Calculated properties

transition-state theory on optB88-vdW//r²SCAN+rVV10 gives the reaction [C4H9S]* + Ru(tmm)(CO)3 → [C4H9S]Ru(tmm)(CO)2* + CO (Ru(tmm)(CO)3 = tricarbonyl(trimethylenemethane)ruthenium) at a full inhibitor layer of butanethiol (bound by BuSH + OH* → C4H9S* + H2O; 5.6 per nm²) on Cu native-oxide surrogate, Cu$_2$O(100) with 5.6 bridging OH per square nanometer (1.43 nm² slab cell, gas phase at 10 Pa) (remark: not checked against measurements; from a constrained structure, not a true saddle; with estimated vibrations) a Arrhenius activation energy of the reaction from the adsorbed state (250 °C) of 6.46 eV, a log10 of the rate constant of the reaction from the adsorbed state in s⁻¹ (250 °C) of -49.3 and a log10 of the reaction probability per collision (250 °C) of -63.2.
optB88-vdW//rev-vdW-DF2 gives (CH$_3$)$_3$CN(ads) → CH$_3$C(CH$_2$)(CH$_3$)N(ads) + H(ads) on the Mo(111) surface (remark: the same calculation in rev-vdW-DF2 missed its lab check) an activation barrier from the adsorbed reactant of 0.73 eV.
HSE06 on r²SCAN geometries predicts that an O atom (of a hydroxyl; neighbours Zn at 1.97 Å (which has 4 O), Zn at 1.99 Å (5 O); H at 0.972 Å; 0.97 Å from the defect) at interstitial H (charge +1; as a hydroxyl; nearest metals Zn at 2.4 Å, Zn at 2.5 Å, In at 2.7 Å, Ga at 2.7 Å and Zn at 2.8 Å) in amorphous InGaZnO$_4$ quenched at 3 K/ps (remark: such values missed their lab check; a learned potential made the glass; includes a lasting rearrangement of the glass; the sign means little, as η is near 1) has a quadrupole coupling C_Q of ¹⁷O of 6.51 MHz and a field-gradient asymmetry η of 0.96.
binary-encounter-Bethe (BEB) theory on Hartree-Fock orbitals with an ωB97M-V threshold predicts that gaseous PH2I (name: iodophosphine) (remark: not checked against measurements) has a peak total electron-impact ionization cross section of 9.76 Å² and an electron energy at the peak of the ionization cross section of 56 eV.
HISS predicts that a C interstitial (C$_{i}$) in 4H-CSi (N↑ − N↓ equivalent to 1 μB at q = -1 and 0 μB at q = -2) (remark: such values missed their lab check) has a relaxation energy (charge -1, from the geometry of charge -2) of 0.56 eV, a Huang Rhys factor (charge -1, from the geometry of charge -2) of 9.7, an effective phonon energy (charge -1, along the -1/-2 configuration coordinate) of 52 meV, a relaxation energy (charge -2, from the geometry of charge -1) of 0.50 eV, a Huang Rhys factor (charge -2, from the geometry of charge -1) of 7.9 and an effective phonon energy (charge -2, along the -1/-2 configuration coordinate) of 57 meV.
hybrid DFT (HSE06) predicts that a vacancy of O next to interstitial H in hexagonal La2O3 (space group P-3m1) (charge -2, spin 3/2, on the O site with 4 La at a mean 2.39 Å, about C3v symmetry, nucleus: La with 1 H at 2.33 Å and 6 O at 2.37 to 2.90 Å, 3.78 Å from the atom with the most spin, mean of 3 alike) (remark: hardly checked against measurements for such a metal; the ground state is unsure; the orbital term is left out, and may be large; the isotropic part lacks core polarization) has a principal ¹³⁹La hyperfine value (smallest in size) of 60.9 MHz, a principal ¹³⁹La hyperfine value (middle in size) of 67.9 MHz and a principal ¹³⁹La hyperfine value (largest in size) of 81.7 MHz.
r²SCAN+rVV10 predicts that the reaction O-H* + Hf(NMe2)4 → O-Hf(NMe2)3* + HNMe2 (Hf(NMe2)4 = tetrakis(dimethylamido)hafnium) at a full inhibitor layer of trimethoxy(propyl)silane (bound by Si(nPr)(OMe)3 + H* → SiC5H13O2* + CH4O; 2.5 per nm²) on a-HfO$_2$ (6.7 OH/nm²) (1.19 nm² of surface per supercell) (remark: an unconfirmed saddle; one patch of a glass that a learned potential made) has a reacting H-N distance at the transition state of 1.40 Å, a reacting Hf-O distance at the transition state of 2.33 Å, a reacting O-H distance at the transition state of 1.14 Å and a reacting Hf-N distance at the transition state of 2.35 Å.
DFT (r2SCAN) gives H trapped at a vacancy of Ta in Ta2N (space group P-31m) (H next to 3 Ta and 1 N) a vibrational energy ħω of H in the fixed host (lowest of three modes) of 116 meV, a vibrational energy ħω of H in the fixed host (middle of three modes) of 126 meV and a vibrational energy ħω of H in the fixed host (highest of three modes) of 177 meV.
r²SCAN + transition-state theory with a kT/h prefactor gives a regular Si-N bond near the interface of nitrided SiO2 on 4H-SiC(11-20) (0.8 Å into the 4H-SiC from interface 1, total charge 0, reaction: Si-N + H2 → Si-H + H-N) (remark: one path at one site in one model; not checked against measurements) a log10 of the zero-point-corrected forward rate per second (at 125 °C) of -14.1, a log10 of the zero-point-corrected forward rate per second (at 400 °C) of -2.8, a log10 of the zero-point-corrected reverse rate per second (at 125 °C) of 3.0 and a log10 of the zero-point-corrected reverse rate per second (at 400 °C) of 7.3.
r²SCAN+rVV10 gives Cl2 adsorbed on TiN(111), with a full layer of O in the places of the next N, and H on one O in three (coverage 1.08 per nm², intact) (remark: an idealized termination; at best metastable, as a reacted form is lower in r2SCAN+rVV10) a shortest nonbonded distance from adsorbate Cl to surface O of 2.42 Å and a largest change in Cl-Cl bond length on adsorption of 0.080 Å.
HSE06+rVV10 on r²SCAN+rVV10 geometries predicts that 1T-TiS$_2$ monolayer, free-standing, with adjacent upper-face and lower-face S vacancies at minimum separation and one Co atom (remark: not checked against measurements; the empty opening is metastable) has a barrier to pass through the sheet from where it lands of 1.03 eV and a barrier to pass through the sheet from its deepest site of 0.87 eV.
r²SCAN+rVV10 gives the band of the O-H stretch of hydrogen-bonded OH bonded to Si (one mode per cell) at the reacting site after the step O-H* + Hf(NEtMe)4 → O-Hf(NEtMe)3* + HNEtMe on Si(100)-(2×1), with one OH and one H on each dimer, and every OH on the same side of the row (1.2 nm² cell) (remark: the product may have lower forms) a harmonic wavenumber of 3067 cm-1 and a harmonic wavenumber with D in place of H of 2244 cm-1.
RPBE on rescaled PBEsol geometries predicts that the step along [011] on the (100) surface of Cu (space group Fm-3m) (unreconstructed, one layer high, from the vicinal (5 -1 1) surface with terraces 6.3 Å wide) (remark: rough, as it depends on the slab's thickness; such dipoles came out smaller than the few measured ones) has a step dipole moment per period (positive if it lowers the work function) of 0.023 D.
r²SCAN-D4//ωB97X-D3(BJ) predicts that the gas-phase dissociative electron attachment e⁻ + GaCl3(OMe2) → GaCl2(OMe2)⁻ (as loosely held pieces) + Cl (remark: not checked against measurements) has a thermochemical threshold energy at 0 K of 1.91 eV.
ωB97M-V//ωB97X-D3(BJ) gives the gas-phase dissociative ionization e⁻ + SiMe3(OMe) → SiMe3⁺ + OCH3 + 2 e⁻ (remark: not checked against measurements) a thermochemical threshold energy at 0 K of 11.12 eV.
r²SCAN+rVV10 predicts that single Li adatom on a free-standing h-BN monolayer containing a divacancy (at the first-order saddle point of the penetration path) has a distance from the sheet's mid-plane of 0.00 Å, a Bader charge of Li of 0.86 e, a Hirshfeld moment of Li of 0.03 μB, a net spin moment of 1 μB, a shortest Li-N distance of 1.81 Å and a shortest Li-B distance of 2.15 Å.